{"compound": "InCo2Y2", "space_group": "Immm", "method": "hybrid DFT (HSE06)", "electronic DOS in a window of about ±0.2 eV centered on the Fermi energy [states/eV per atom]": 0.334, "spin polarization near E_F [%]": -7.26, "maximum site-projected spin moment [Bohr magnetons]": 1.915}
{"compound": "La2Ru3Mn", "space_group": "R-3m", "method": "DFT (PBEsol)", "electronic DOS in a window of about ±0.2 eV centered on the Fermi energy [states/eV per atom]": 1.043, "spin polarization near E_F [%]": -20.46, "polycrystalline shear modulus in the Voigt-Reuss-Hill approximation [GPa]": 17.09, "Young's modulus (Voigt–Reuss–Hill average) [GPa]": 49.24, "second-order elastic constant C11 [GPa]": 167.8, "second-order elastic constant C12 [GPa]": 144.2}